First-principles data

Task: estimate the MACE-MPA-0 (machine-learned potential) result for lanthanum scandium oxide (LaScO3) [P3m1] (remark: without LO-TO splitting).
Answer: highest zone-center phonon frequency 560 cm⁻¹